Relaxed structures from a DFT study of gaseous Sb(tBu)Cl2; name: (tert-butyl)dichloroantimony

They can include metastable forms and fragments. An ion may have rearranged or come apart. Learned potentials proposed many of the starting structures.

The neutral form of Sb(tBu)Cl2 (4 C, 2 Cl, 9 H and 1 Sb atoms, singlet), relaxed in ωB97X-D3(BJ):
16
pbc="F F F"
Sb 1.406 0.467 1.551
C -1.398 0.514 0.627
C -0.086 -0.075 0.096
C -0.127 -1.607 0.111
C 0.232 0.455 -1.299
H -1.37 1.615 0.641
H -1.628 0.161 1.648
H -2.239 0.207 -0.02
H 0.82 -2.04 -0.248
H -0.328 -2.007 1.121
H -0.934 -1.97 -0.549
H -0.564 0.147 -2.001
H 0.29 1.553 -1.311
H 1.188 0.057 -1.674
Cl 1.481 2.743 1.014
Cl 3.257 -0.22 0.296

The cation of Sb(tBu)Cl2 (4 C, 2 Cl, 9 H and 1 Sb atoms, charge +1, doublet), relaxed in ωB97X-D3(BJ):
16
pbc="F F F"
Sb -0.609 2.091 0.45
C 0.947 -0.444 1.273
C -0.008 -0.265 0.124
C 0.591 -0.24 -1.253
C -1.367 -0.896 0.258
H 0.466 -0.314 2.254
H 1.835 0.2 1.193
H 1.306 -1.491 1.227
H -0.128 0.046 -2.032
H 1.496 0.381 -1.319
H 0.9 -1.284 -1.463
H -1.228 -1.985 0.11
H -2.072 -0.56 -0.518
H -1.806 -0.763 1.258
Cl 1.39 3.053 -0.059
Cl -1.713 2.471 -1.504

The anion of Sb(tBu)Cl2 (4 C, 2 Cl, 9 H and 1 Sb atoms, charge -1, doublet), relaxed in ωB97X-D3(BJ):
16
pbc="F F F"
Sb -1.589 1.591 0.003
C -0.711 -1.358 -0.216
C -0.048 0.013 -0.054
C 0.886 0.244 -1.247
C 0.744 0.067 1.256
H -1.365 -1.604 0.631
H -1.323 -1.404 -1.134
H 0.073 -2.137 -0.297
H 1.424 1.198 -1.173
H 1.627 -0.579 -1.297
H 0.328 0.249 -2.2
H 1.532 -0.713 1.264
H 0.085 -0.107 2.123
H 1.233 1.047 1.382
Cl 0.211 3.397 -0.552
Cl -3.107 0.096 1.512

The neutral form of Sb(tBu)Cl (4 C, 1 Cl, 9 H and 1 Sb atoms, doublet), relaxed in ωB97X-D3(BJ):
15
pbc="F F F"
Sb -1.421 1.118 1.468
C 0.526 1.003 -0.873
C -0.196 0.022 0.055
C -1.179 -0.85 -0.735
C 0.813 -0.846 0.812
H 1.136 0.446 -1.608
H 1.2 1.667 -0.309
H -0.183 1.632 -1.435
H -1.721 -1.556 -0.082
H -0.636 -1.45 -1.487
H -1.925 -0.243 -1.276
H 1.426 -1.423 0.096
H 0.312 -1.567 1.48
H 1.494 -0.232 1.422
Cl 0.353 2.28 2.473

The cation of Sb(tBu)Cl (4 C, 1 Cl, 9 H and 1 Sb atoms, charge +1, singlet), relaxed in ωB97X-D3(BJ):
15
pbc="F F F"
Sb -1.283 1.466 0.969
C 0.483 1.02 -0.798
C -0.171 -0.087 0.067
C -1.138 -0.947 -0.751
C 0.823 -0.886 0.894
H 0.584 0.701 -1.848
H 1.446 1.356 -0.389
H -0.131 1.973 -0.927
H -1.672 -1.668 -0.114
H -0.572 -1.519 -1.505
H -1.886 -0.347 -1.299
H 1.488 -1.448 0.219
H 0.305 -1.615 1.535
H 1.449 -0.243 1.529
Cl 0.274 2.245 2.418

The anion of Sb(tBu)Cl (4 C, 1 Cl, 9 H and 1 Sb atoms, charge -1, singlet), relaxed in ωB97X-D3(BJ):
15
pbc="F F F"
Sb -1.487 1.132 1.481
C 0.531 0.987 -0.871
C -0.21 0.029 0.065
C -1.171 -0.847 -0.744
C 0.8 -0.852 0.804
H 1.175 0.427 -1.583
H 1.174 1.675 -0.298
H -0.177 1.6 -1.451
H -1.721 -1.548 -0.091
H -0.622 -1.451 -1.495
H -1.913 -0.235 -1.286
H 1.444 -1.406 0.087
H 0.288 -1.584 1.449
H 1.453 -0.242 1.449
Cl 0.435 2.316 2.484
